Computed values

Calculations on MoP2 [Pnnm] with r2SCAN+rVV10 yield a volume of 17 Å³ per atom. Calculations on Sc3TiMnP5 [R3m] with r2SCAN+rVV10 yield a volume of 17 Å³ per atom. With r²SCAN, we obtain for Sr2Cu2IrO5 [P-1] (remark: the magnetic order is undecided) a largest atomic moment of 0.47 μB, a magnetisation of 0.09 T, a size of the spin polarisation at Fermi level of 79 % and a lead of parallel spins over the best other order of -1 meV per magnetic atom. With HSE06+D3, we obtain for C2O4N4S3 [C2/c] a theoretical band gap of 2.8 eV.